Simulation summary

Within DFT-PBEsol, ScLuO3 (P2/m) is found to have a theoretical bandgap of 3.56 eV.
MoW2Si6 (C222) was studied in PET-OMat-S (machine-learned potential) (remark: without LO-TO splitting), where its maximum zone-center phonon frequency (no LO-TO splitting) equals 414 cm^-1.
ZnHg2Cd2Te5 (Imm2) was studied in Stillinger-Weber (force field), where its compression modulus equals 44 GPa.
Within DFT (LDA), SnCdO3 (C2/m) (remark: doubtful: it relaxed to a cell whose proportions differ from the given one's by over 8%) is found to have an average volume per atom of 13.3 Å3/atom.